## TaV3N3 in C2/m
PET-OMat-S (machine-learned potential) results
energy of mixing from V4N3 and Ta4N3 in the I4/mmm structure: 8.438 meV/atom

## WRhPt in I4mm, (110) surface, 5.8 Å film
r2SCAN meta-GGA results
work function: 5.0 eV

## ZnGaNO in Pmc21
HLE17 results
calculated smallest direct gap: 2.140 eV

## BaAuGe in P63/mmc, Zn on the Au site, 1 in 8
optB88-vdW results
remark: doubtful: it includes the strain energy of another functional's geometry
substitution energy: 0.3 eV

## Ti3MnRh2 in P4/mmm, Mo on the Ti site (14-fold site), 1 in 12
r2SCAN meta-GGA results
density of states within about 0.4 eV of the Fermi level: 0.811 states/eV per atom

## Hf6PtSe2 in P-62m
GGA-PBEsol results
remark: without LO-TO splitting
top optical phonon: 198 cm-1

## RbCO2 in Pbam, neutral O vacancy (site 1 of 2), 32-atom cell
HSE06 hybrid DFT results
calculated widest gap near the Fermi level: 2.412 eV
calculated gap between filled and empty levels: 2.308 eV

## CsSnSe3 in P-1
HSE06 hybrid DFT results
energy of formation: -0.8 eV/atom

## CaSiN2 in I-42d, (110) facet, 3.7 Å film
HSEsol results
remark: doubtful: it includes the strain energy of another functional's geometry
surface energy: 1.7 J/m2

## MnPdCu4 in F-43m, Mg on the Mn site, 1 in 4
r2SCAN meta-GGA results
density of states within about 0.4 eV of the Fermi level: 0.375 states/eV per atom
spin polarisation near the Fermi level: -9.06 %
net spin moment of the cell: 13.78 μB
largest spin moment on one atom: 4.345 μB

## NbMo5 in C2/m
GGA-PBEsol results
density of states within about 0.4 eV of the Fermi level: 0.567 states/eV per atom
shear modulus (Hill average): 119.3 GPa
Young's modulus (Hill average): 311.1 GPa
Poisson's ratio (Hill average): 0.304
longitudinal speed of sound in a polycrystal: 6.467 km/s
transverse speed of sound in a polycrystal: 3.430 km/s

## MgTiCuIn in P4mm
PET-OMat-S (machine-learned potential) results
lowest optical phonon at the zone centre (negative if imaginary): 88.29 cm⁻¹

## GeCr2VS6 in R3
r2SCAN meta-GGA results
remark: doubtful: it includes the strain energy of another functional's geometry
energy of formation: -0.8 eV/atom

## HfPt3Se6Te2 in P3m1
rVV10 results
density of states within about 0.4 eV of the Fermi level: 0.325 states/eV per atom

## HfMn2Ga5 in C2/m, Ta substituting for Hf, 1 in 4
HSE06 hybrid DFT results
remark: doubtful: it includes the strain energy of another functional's geometry
substitution energy: 1.2 eV

## ZnTa2O6 in C2/m
PET-OMat-S (machine-learned potential) results
bulk modulus: 113 GPa

## WMoSe3Te in P-6m2, P on the Se site (site 2 of 3), 1 in 18
mTASK results
calculated widest gap near the Fermi level: 0.235 eV
calculated gap between filled and empty levels: 0.000 eV

## AlP in P42/mnm, (001) facet, 11.7 Å film
rSCAN results
electron affinity: 3.7 eV

## LuHCl, C substituting for H in a sheet, 1 in 8
r2SCAN+rVV10 results
calculated widest gap near the Fermi level: 0.917 eV
calculated gap between filled and empty levels: 0.000 eV

## Mg3Ag2Ga9 in Immm, Li on the Ag site, 25% Li
DFT-LDA results
density of states within about 0.4 eV of the Fermi level: 0.289 states/eV per atom

## ZrFeNi4 in F-43m
LAK results
remark: doubtful: it includes the strain energy of another functional's geometry
energy of formation: -0.2 eV/atom

## TiMnCoPt in F-43m, Sc on the Ti site, 1 in 8
GGA-PBEsol results
density of states within about 0.4 eV of the Fermi level: 0.851 states/eV per atom
spin polarisation near the Fermi level: -10.72 %
net spin moment of the cell: 42.44 μB
largest spin moment on one atom: 3.545 μB

## Lu2Ni2In in P4/mbm, (100) surface, 3.6 Å film
optB88-vdW results
work function: 3.0 eV

## Al4PAs2Sb in I-42m, (100) facet, 5.7 Å film
SG4 results
electron affinity: 4.7 eV